Calculated properties

At the HISS level, oxygen vacancy near the interface of silicon (001) with HfO2 (interface 1 (upper Si(001) against HfO2) + 2.7 Å into a-HfO2) (remark: one site in one model; one charge is only metastable; the same calculation in HSE06 missed its lab check) shows an E(+1/0) − E_V, with E_V of Si of 1.54 eV. According to TASK, interstitial O near the interface of SiO2 on Si(111) (5.6 Å into the amorphous SiO2 from interface 2, bonded to 2 Si at charge 0, bonded to 2 Si at charge -2) (remark: one site in one model; one charge is only metastable; the defect moves or rebonds away from this site; its depth differs with its charge; the same calculation in HSE06 missed its lab check) has an E(0/-2) − E_V, with E_V of Si of -0.46 eV and an E(-1/-2) − E_V, with E_V of Si of -0.43 eV. According to TASK, interstitial oxygen near the interfaces of a HfO2/SiO2 bilayer dielectric on Si(110) (3.5 Å into the amorphous HfO2 from interface 3, the second interface of SiO2 with HfO2, bonded to 1 Hf + 1 Si at charge 0, bonded to 2 Hf + 1 Si at charge -2) (remark: one site in one model; one charge is only metastable; the defect moves or rebonds away from this site; its depth differs with its charge; the same calculation in HSE06 missed its lab check) has an E(0/-2) − E_V, with E_V of Si of -0.52 eV. At the r2SCAN meta-GGA level, a regular Si-Si bond with added H and F near the interface of Si4O5N2 on Si(001) (1.0 Å from interface 1 on the Si side) (remark: one site in one model; one charge is only metastable; the same calculation in HSE06 missed its lab check) shows an E(+2/0) − E_V, with E_V of Si of -0.21 eV.